Relaxed structures from a DFT study of Re on W's site at the 1/2⟨111⟩ screw dislocation in W (Im-3m)

They can include metastable forms and reference structures, such as a clean host or a free molecule. Learned potentials proposed many of the starting structures, and made any amorphous part.

The defect in the dipole's cell (ReW692), relaxed in PBEsol with the first 510 atoms held:
693
Lattice="27.0911 -24.573 1.3645 27.0911 24.573 -1.3645 0 0 8.1959" pbc="T T T"
W 27.739 21.22 -1.048
W 14.846 12.286 -0.56
W 38.057 12.286 -0.622
W 18.725 10.058 -0.394
W 34.188 10.056 -0.444
W 18.725 14.513 -0.394
W 34.188 14.516 -0.444
W 18.73 5.598 -0.292
W 22.596 7.825 -0.271
W 30.321 7.82 -0.297
W 26.46 10.053 -0.285
W 22.595 12.285 -0.315
W 30.324 12.285 -0.341
W 26.46 14.517 -0.285
W 22.596 16.746 -0.27
W 30.321 16.75 -0.297
W 30.312 3.35 -0.165
W 26.457 5.587 -0.202
W 26.457 18.983 -0.201
W 30.312 21.222 -0.164
W 18.73 1.13 -0.056
W 9.648 3.382 -0.082
W 22.593 3.359 -0.137
W 26.447 1.117 -0.048
W 26.448 23.455 -0.047
W 9.663 7.834 0.073
W 18.719 -3.354 0.215
W 14.889 -1.138 0.218
W 13.558 5.616 0.33
W 13.552 10.061 0.293
W 4.501 -1.111 0.377
W 36.767 14.515 0.355
W 14.84 -5.6 0.491
W 8.349 1.134 0.536
W 17.436 7.83 0.506
W 32.897 7.823 0.546
W 17.432 12.285 0.46
W 32.9 12.285 0.502
W 32.897 16.749 0.546
W 38.052 -10.062 0.614
W 4.494 3.365 0.618
W 21.306 10.056 0.584
W 29.036 10.053 0.603
W 25.172 12.285 0.616
W 21.306 14.514 0.584
W 29.035 14.518 0.603
W 13.577 1.143 0.677
W 17.444 3.369 0.681
W 21.307 5.595 0.679
W 29.031 5.586 0.688
W 25.172 7.822 0.658
W 25.172 16.748 0.659
W 29.031 18.985 0.689
W 10.966 -7.831 0.756
W 10.956 -3.378 0.835
W 25.167 3.355 0.781
W 25.166 21.217 0.783
W 21.302 1.125 0.865
W 29.02 1.113 0.852
W 8.365 5.604 0.854
W 7.092 -5.594 1.009
W 29.011 -3.359 1.044
W 17.446 -1.116 1.026
W 25.157 -1.118 0.955
W 25.147 -18.984 1.107
W 25.147 -5.588 1.108
W 21.292 -3.351 1.072
W 12.257 3.415 1.137
W 12.257 7.837 1.137
W 32.874 -18.973 1.198
W 29.008 -16.746 1.177
W 25.144 -14.517 1.191
W 21.28 -12.286 1.248
W 29.009 -12.286 1.222
W 25.144 -10.054 1.192
W 21.283 -7.821 1.204
W 29.009 -7.825 1.177
W 32.874 -5.599 1.199
W 7.067 -1.116 1.246
W 32.879 -14.514 1.3
W 32.879 -10.059 1.301
W 17.422 -5.593 1.263
W 16.141 10.059 1.327
W 35.477 12.286 1.317
W 16.141 14.512 1.328
W 17.416 -10.056 1.35
W 13.556 -3.378 1.437
W 3.211 1.126 1.408
W 16.149 5.603 1.419
W 35.476 16.746 1.351
W 13.547 -12.287 1.528
W 36.758 -12.287 1.467
W 13.547 -7.831 1.515
W 20.017 7.828 1.501
W 23.884 10.054 1.53
W 31.611 10.053 1.461
W 20.015 12.285 1.454
W 27.748 12.285 1.518
W 23.884 14.516 1.531
W 31.611 14.518 1.461
W 10.935 1.141 1.594
W 7.069 3.37 1.591
W 23.882 5.591 1.617
W 31.605 5.588 1.551
W 27.747 7.82 1.56
W 27.747 16.75 1.561
W 23.882 18.98 1.618
W 31.605 18.983 1.552
W 40.643 -10.062 1.658
W 16.163 1.133 1.737
W 20.019 3.365 1.655
W 27.739 3.351 1.683
W 27.739 21.22 1.684
W 9.673 -5.6 1.781
W 23.876 1.121 1.778
W 27.728 -23.452 1.859
W 20.012 -1.111 1.896
W 27.729 -1.121 1.861
W 10.956 5.617 1.943
W 27.721 -18.98 2.021
W 27.722 -5.591 2.021
W 23.865 -3.352 1.955
W 31.585 -3.365 1.984
W 23.857 -16.751 2.078
W 31.587 -16.744 2.137
W 27.72 -14.516 2.108
W 23.856 -12.286 2.12
W 27.72 -10.055 2.108
W 23.857 -7.821 2.079
W 31.587 -7.828 2.138
W 19.999 -5.588 2.088
W 5.793 -3.355 2.058
W 16.145 -3.365 2.138
W 9.624 -1.138 2.056
W 38.057 12.286 2.11
W 31.589 -12.286 2.185
W 19.993 -10.054 2.177
W 1.929 -1.114 2.218
W 14.85 7.834 2.201
W 14.846 12.286 2.172
W 35.463 -14.513 2.311
W 16.127 -12.286 2.321
W 35.463 -10.06 2.311
W 16.128 -7.826 2.288
W 5.783 1.13 2.329
W 18.725 10.058 2.338
W 34.188 10.056 2.288
W 18.725 14.513 2.338
W 34.188 14.516 2.288
W 14.865 3.382 2.354
W 18.73 5.598 2.44
W 30.321 7.82 2.435
W 26.46 10.053 2.447
W 22.595 12.285 2.417
W 30.324 12.285 2.391
W 26.46 14.517 2.447
W 30.321 16.75 2.435
W 39.348 -12.287 2.501
W 12.256 -10.059 2.502
W 12.257 -5.603 2.502
W 12.258 -1.144 2.499
W 26.457 5.587 2.53
W 22.596 7.825 2.461
W 22.596 16.746 2.462
W 26.457 18.983 2.531
W 9.648 3.382 2.65
W 22.593 3.359 2.595
W 30.312 3.35 2.567
W 30.312 21.222 2.568
W 18.73 1.13 2.676
W 26.447 1.117 2.684
W 26.448 23.455 2.685
W 22.584 -1.114 2.787
W 30.302 -1.126 2.774
W 9.663 7.834 2.805
W 26.437 -21.217 2.856
W 8.368 -3.366 2.867
W 18.719 -3.354 2.947
W 26.438 -3.355 2.857
W 30.297 -18.976 2.959
W 26.432 -16.749 2.979
W 22.568 -14.518 3.035
W 26.432 -12.285 3.023
W 22.568 -10.053 3.035
W 26.432 -7.823 2.98
W 22.573 -5.587 2.95
W 30.297 -5.596 2.959
W 14.889 -1.138 2.95
W 13.552 10.061 3.025
W 34.168 -16.743 3.132
W 30.298 -14.515 3.054
W 18.704 -12.286 3.137
W 30.298 -10.057 3.055
W 18.707 -7.823 3.093
W 34.168 -7.831 3.133
W 4.501 -1.111 3.109
W 13.558 5.616 3.062
W 36.767 14.515 3.087
W 34.172 -12.286 3.178
W 14.84 -5.6 3.223
W 17.436 7.83 3.238
W 17.432 12.285 3.192
W 32.9 12.285 3.234
W 38.052 -14.512 3.345
W 14.837 -10.058 3.283
W 38.052 -10.062 3.346
W 8.349 1.134 3.268
W 32.897 7.823 3.278
W 21.306 10.056 3.316
W 29.036 10.053 3.335
W 25.172 12.285 3.348
W 21.306 14.514 3.316
W 29.035 14.518 3.335
W 32.897 16.749 3.278
W 13.577 1.143 3.409
W 4.494 3.365 3.35
W 17.444 3.369 3.413
W 21.307 5.595 3.411
W 29.031 5.586 3.42
W 25.172 7.822 3.39
W 25.172 16.748 3.391
W 29.031 18.985 3.421
W 10.966 -7.831 3.488
W 25.167 3.355 3.513
W 25.166 21.217 3.515
W 10.956 -3.378 3.567
W 21.302 1.125 3.597
W 29.02 1.113 3.584
W 8.365 5.604 3.586
W 7.092 -5.594 3.741
W 25.157 -1.118 3.687
W 29.011 -21.213 3.774
W 25.147 -18.984 3.839
W 25.147 -5.588 3.84
W 21.292 -3.351 3.804
W 29.011 -3.359 3.776
W 17.446 -1.116 3.758
W 32.874 -18.973 3.93
W 29.008 -16.746 3.909
W 25.144 -14.517 3.923
W 25.144 -10.054 3.924
W 21.283 -7.821 3.936
W 29.009 -7.825 3.909
W 32.874 -5.599 3.931
W 12.257 3.415 3.869
W 12.257 7.837 3.869
W 32.879 -14.514 4.032
W 21.28 -12.286 3.98
W 29.009 -12.286 3.954
W 32.879 -10.059 4.033
W 17.422 -5.593 3.995
W 7.067 -1.116 3.978
W 35.477 12.286 4.049
W 17.416 -10.056 4.082
W 3.211 1.126 4.14
W 16.141 10.059 4.059
W 16.141 14.512 4.06
W 35.476 16.746 4.083
W 36.758 -12.287 4.199
W 13.547 -7.831 4.247
W 13.556 -3.378 4.169
W 16.149 5.603 4.151
W 20.017 7.828 4.233
W 31.611 10.053 4.193
W 20.015 12.285 4.186
W 31.611 14.518 4.193
W 13.547 -12.287 4.26
W 10.935 1.141 4.326
W 7.069 3.37 4.323
W 23.882 5.591 4.349
W 31.605 5.588 4.283
W 27.747 7.82 4.292
W 23.884 10.054 4.262
W 27.748 12.285 4.25
W 23.884 14.516 4.263
W 27.747 16.75 4.293
W 31.605 18.983 4.283
W 40.643 -10.062 4.39
W 20.019 3.365 4.387
W 27.739 3.351 4.415
W 23.882 18.98 4.35
W 27.739 21.22 4.416
W 9.673 -5.6 4.513
W 16.163 1.133 4.469
W 23.876 1.121 4.51
W 27.728 -23.452 4.591
W 20.012 -1.111 4.628
W 27.729 -1.121 4.593
W 23.865 -3.352 4.687
W 31.585 -3.365 4.716
W 10.956 5.617 4.675
W 27.721 -18.98 4.753
W 23.857 -16.751 4.81
W 27.72 -14.516 4.84
W 27.72 -10.055 4.84
W 23.857 -7.821 4.811
W 19.999 -5.588 4.82
W 27.722 -5.591 4.753
W 5.793 -3.355 4.79
W 9.624 -1.138 4.788
W 38.057 12.286 4.842
W 31.587 -16.744 4.869
W 23.856 -12.286 4.852
W 31.589 -12.286 4.917
W 19.993 -10.054 4.909
W 31.587 -7.828 4.87
W 16.145 -3.365 4.87
W 14.85 7.834 4.933
W 14.846 12.286 4.904
W 35.463 -14.513 5.043
W 35.463 -10.06 5.043
W 16.128 -7.827 5.02
W 1.929 -1.114 4.95
W 34.188 10.056 5.02
W 34.188 14.516 5.02
W 16.127 -12.286 5.053
W 5.783 1.13 5.061
W 14.865 3.382 5.086
W 18.725 10.058 5.07
W 22.595 12.285 5.149
W 30.324 12.285 5.123
W 18.725 14.513 5.07
W 39.348 -12.287 5.233
W 12.256 -10.059 5.234
W 12.257 -5.603 5.234
W 12.258 -1.144 5.231
W 18.73 5.598 5.172
W 22.596 7.825 5.193
W 30.321 7.82 5.167
W 26.46 10.053 5.179
W 26.46 14.517 5.179
W 22.596 16.746 5.194
W 30.321 16.75 5.167
W 22.593 3.359 5.327
W 30.312 3.35 5.299
W 26.457 5.587 5.262
W 26.457 18.983 5.263
W 30.312 21.222 5.3
W 18.73 1.13 5.408
W 26.447 1.117 5.416
W 9.648 3.382 5.382
W 26.448 23.455 5.417
W 22.584 -1.114 5.519
W 30.302 -1.126 5.506
W 9.663 7.834 5.537
W 26.437 -21.217 5.588
W 8.368 -3.366 5.599
W 26.438 -3.355 5.589
W 30.297 -18.976 5.691
W 26.432 -16.749 5.711
W 26.432 -7.823 5.712
W 22.573 -5.587 5.682
W 30.297 -5.596 5.691
W 18.719 -3.354 5.679
W 14.889 -1.138 5.682
W 22.568 -14.518 5.767
W 30.298 -14.515 5.786
W 26.432 -12.285 5.755
W 22.568 -10.053 5.767
W 30.298 -10.057 5.786
W 18.707 -7.823 5.825
W 4.501 -1.111 5.841
W 13.558 5.616 5.794
W 13.552 10.061 5.757
W 36.767 14.515 5.819
W 34.168 -16.743 5.864
W 18.704 -12.286 5.869
W 34.172 -12.286 5.91
W 34.168 -7.831 5.865
W 17.432 12.285 5.924
W 14.837 -10.058 6.015
W 14.84 -5.6 5.955
W 8.349 1.134 6
W 17.436 7.83 5.97
W 32.897 7.823 6.01
W 21.306 10.056 6.048
W 32.9 12.285 5.966
W 21.306 14.514 6.048
W 32.897 16.749 6.01
W 38.052 -14.512 6.077
W 38.052 -10.062 6.078
W 13.577 1.143 6.141
W 4.494 3.365 6.082
W 17.444 3.369 6.145
W 21.307 5.595 6.143
W 25.172 7.822 6.122
W 29.036 10.053 6.067
W 25.172 12.285 6.08
W 29.035 14.518 6.067
W 25.172 16.748 6.123
W 10.966 -7.831 6.22
W 25.167 3.355 6.245
W 29.031 5.586 6.152
W 29.031 18.985 6.153
W 25.166 21.217 6.247
W 10.956 -3.378 6.299
W 21.302 1.125 6.329
W 29.02 1.113 6.316
W 8.365 5.604 6.318
W 25.157 -1.118 6.419
W 29.011 -21.213 6.506
W 7.092 -5.594 6.473
W 21.292 -3.351 6.536
W 29.011 -3.359 6.508
W 17.446 -1.116 6.49
W 25.147 -18.984 6.571
W 29.008 -16.746 6.641
W 29.009 -7.825 6.641
W 25.147 -5.588 6.572
W 12.257 3.415 6.601
W 12.257 7.837 6.601
W 32.874 -18.973 6.662
W 25.144 -14.517 6.655
W 21.28 -12.286 6.712
W 29.009 -12.286 6.686
W 25.144 -10.054 6.655
W 21.283 -7.821 6.668
W 17.422 -5.593 6.727
W 32.874 -5.599 6.663
W 7.067 -1.116 6.71
W 32.879 -14.514 6.764
W 17.416 -10.056 6.814
W 32.879 -10.059 6.765
W 16.141 10.059 6.791
W 35.477 12.286 6.781
W 16.141 14.512 6.792
W 35.476 16.746 6.815
W 36.758 -12.287 6.931
W 13.556 -3.378 6.901
W 3.211 1.126 6.872
W 16.149 5.603 6.883
W 31.611 10.053 6.925
W 20.015 12.285 6.918
W 31.611 14.518 6.926
W 13.547 -12.287 6.992
W 13.547 -7.831 6.979
W 31.605 5.588 7.015
W 20.017 7.828 6.965
W 27.747 7.82 7.024
W 23.884 10.054 6.994
W 27.748 12.285 6.982
W 23.884 14.516 6.995
W 27.747 16.75 7.025
W 31.605 18.983 7.016
W 40.643 -10.062 7.122
W 10.935 1.141 7.058
W 7.069 3.37 7.055
W 20.019 3.365 7.119
W 27.739 3.351 7.147
W 23.882 5.591 7.081
W 23.882 18.98 7.082
W 9.673 -5.6 7.245
W 16.163 1.133 7.201
W 23.876 1.121 7.242
W 27.728 -23.452 7.323
W 27.729 -1.121 7.325
W 23.865 -3.352 7.419
W 31.585 -3.365 7.448
W 20.012 -1.111 7.36
W 10.956 5.617 7.407
W 27.721 -18.98 7.485
W 23.857 -16.751 7.542
W 23.857 -7.821 7.543
W 27.722 -5.591 7.485
W 5.793 -3.355 7.522
W 9.624 -1.138 7.52
W 31.587 -16.744 7.601
W 27.72 -14.516 7.572
W 23.856 -12.286 7.584
W 31.589 -12.286 7.649
W 19.993 -10.054 7.641
W 27.72 -10.055 7.572
W 31.587 -7.828 7.602
W 19.999 -5.588 7.552
W 16.145 -3.365 7.602
W 1.929 -1.114 7.682
W 14.85 7.834 7.665
W 35.463 -14.513 7.775
W 16.127 -12.286 7.785
W 35.463 -10.06 7.775
W 16.128 -7.827 7.752
W 5.783 1.13 7.793
W 14.865 3.382 7.819
W 39.348 -12.287 7.966
W 12.256 -10.059 7.966
W 12.257 -5.603 7.966
W 12.258 -1.144 7.963
W 30.302 -1.126 8.238
W 26.437 -21.217 8.32
W 8.368 -3.366 8.331
W 26.438 -3.355 8.321
W 22.584 -1.114 8.251
W 30.297 -18.976 8.423
W 26.432 -16.749 8.443
W 26.432 -7.823 8.444
W 22.573 -5.587 8.414
W 30.297 -5.596 8.423
W 22.568 -14.518 8.499
W 30.298 -14.515 8.518
W 26.432 -12.285 8.487
W 22.568 -10.053 8.499
W 30.298 -10.057 8.519
W 34.168 -16.743 8.596
W 18.704 -12.286 8.601
W 34.172 -12.286 8.642
W 18.707 -7.823 8.557
W 34.168 -7.831 8.597
W 14.837 -10.058 8.748
W 38.052 -14.512 8.809
W 29.011 -21.213 9.238
W 44.512 5.591 -0.105
W 40.649 3.367 0.076
W 34.162 -3.37 0.227
W 38.036 -1.149 0.237
W 40.638 7.828 0.152
W 47.108 -3.364 0.286
W 43.251 -1.123 0.361
W 50.966 -1.122 0.411
W 36.764 5.598 0.421
W 36.768 10.056 0.357
W 47.104 1.111 0.529
W 38.047 -5.614 0.575
W 36.713 1.136 0.69
W 32.885 3.353 0.694
W 47.09 5.589 0.721
W 21.307 18.977 0.678
W 41.941 -7.834 0.833
W 43.238 3.359 0.765
W 43.218 7.824 0.923
W 41.953 -3.377 0.979
W 32.875 -1.131 0.964
W 45.82 -5.599 1.069
W 39.347 5.602 1.144
W 39.348 10.058 1.139
W 21.283 -16.751 1.203
W 49.683 -3.36 1.228
W 39.319 1.143 1.191
W 36.74 -3.383 1.285
W 45.819 -1.129 1.305
W 17.415 -14.517 1.35
W 36.754 -7.834 1.438
W 49.674 1.114 1.42
W 35.477 7.826 1.353
W 35.458 3.365 1.505
W 20.017 16.744 1.501
W 41.975 1.134 1.563
W 45.811 3.353 1.578
W 40.649 -5.615 1.693
W 31.592 1.11 1.744
W 44.526 -7.83 1.869
W 35.443 -1.135 1.905
W 41.93 5.593 1.857
W 41.928 10.057 1.919
W 23.865 -21.221 1.954
W 44.531 -3.365 2.04
W 40.668 -1.139 2.026
W 38.059 7.828 2.128
W 19.992 -14.519 2.177
W 35.456 -5.603 2.22
W 48.392 -1.127 2.23
W 38.046 3.378 2.213
W 52.247 1.117 2.321
W 44.532 1.116 2.387
W 48.383 3.351 2.437
W 34.183 5.592 2.379
W 39.348 -7.837 2.5
W 39.347 -3.414 2.499
W 34.159 1.115 2.615
W 44.511 5.589 2.626
W 43.239 -5.603 2.78
W 40.649 3.373 2.807
W 22.573 -18.986 2.949
W 40.638 7.828 2.885
W 34.161 -3.37 2.96
W 47.109 -3.365 3.018
W 38.026 -1.148 2.969
W 18.706 -16.75 3.092
W 43.254 -1.13 3.096
W 50.966 -1.122 3.143
W 36.768 10.056 3.089
W 36.765 5.598 3.154
W 38.046 -5.616 3.307
W 47.1 1.111 3.261
W 36.716 1.137 3.423
W 32.886 3.353 3.426
W 21.307 18.976 3.41
W 43.235 3.36 3.5
W 47.09 5.589 3.453
W 41.941 -7.834 3.565
W 41.956 -3.381 3.713
W 32.875 -1.131 3.696
W 43.218 7.824 3.654
W 45.82 -5.599 3.801
W 21.282 -16.751 3.935
W 39.338 1.141 3.912
W 39.35 5.597 3.877
W 39.348 10.057 3.871
W 36.74 -3.382 4.017
W 49.683 -3.36 3.96
W 45.817 -1.129 4.039
W 17.415 -14.517 4.083
W 35.477 7.825 4.085
W 36.754 -7.834 4.17
W 49.674 1.114 4.152
W 35.46 3.365 4.237
W 20.017 16.744 4.233
W 41.977 1.133 4.316
W 45.81 3.354 4.311
W 40.648 -5.616 4.424
W 31.593 1.11 4.476
W 44.527 -7.831 4.601
W 35.442 -1.134 4.637
W 41.932 5.595 4.591
W 23.865 -21.221 4.686
W 41.928 10.056 4.652
W 44.534 -3.371 4.773
W 40.664 -1.154 4.751
W 19.992 -14.518 4.909
W 38.049 3.373 4.948
W 38.059 7.828 4.86
W 35.456 -5.603 4.952
W 48.392 -1.127 4.961
W 44.535 1.118 5.122
W 52.247 1.117 5.053
W 34.183 5.592 5.111
W 39.347 -7.838 5.233
W 39.346 -3.415 5.231
W 48.383 3.351 5.168
W 34.161 1.115 5.347
W 44.514 5.593 5.358
W 43.239 -5.603 5.513
W 40.656 3.366 5.541
W 40.639 7.828 5.617
W 22.573 -18.986 5.681
W 34.161 -3.37 5.692
W 38.03 -1.136 5.701
W 18.706 -16.751 5.824
W 47.108 -3.365 5.75
W 43.25 -1.129 5.827
W 36.767 10.057 5.821
W 50.966 -1.122 5.875
W 36.766 5.597 5.886
W 38.046 -5.616 6.04
W 47.101 1.111 5.993
W 21.307 18.977 6.142
W 36.72 1.138 6.155
W 32.885 3.353 6.158
W 43.24 3.365 6.233
W 47.091 5.589 6.185
W 41.941 -7.834 6.297
W 41.954 -3.378 6.445
W 32.875 -1.131 6.428
W 43.219 7.824 6.387
W 45.821 -5.6 6.534
W 39.363 1.139 6.647
W 39.351 5.596 6.609
W 39.348 10.058 6.603
W 21.283 -16.751 6.667
W 36.741 -3.38 6.749
W 49.683 -3.36 6.692
W 17.416 -14.517 6.814
W 45.818 -1.128 6.77
W 35.477 7.825 6.817
W 36.755 -7.834 6.902
W 49.675 1.114 6.884
Re 42.004 1.145 7.034
W 35.46 3.364 6.969
W 45.811 3.354 7.042
W 20.017 16.744 6.965
W 40.648 -5.616 7.157
W 31.593 1.111 7.208
W 44.526 -7.83 7.333
W 41.932 5.594 7.322
W 23.865 -21.221 7.418
W 35.445 -1.134 7.369
W 41.928 10.056 7.383
W 44.531 -3.365 7.505
W 40.678 -1.119 7.489
W 19.992 -14.519 7.641
W 38.058 7.83 7.591
W 35.456 -5.603 7.684
W 48.392 -1.126 7.693
W 38.048 3.374 7.678
W 52.247 1.117 7.785
W 34.183 5.592 7.843
W 44.54 1.117 7.851
W 48.384 3.351 7.9
W 39.348 -7.837 7.965
W 39.35 -3.412 7.962
W 34.159 1.115 8.078
W 43.239 -5.601 8.244
W 22.573 -18.985 8.413
W 18.707 -16.75 8.556
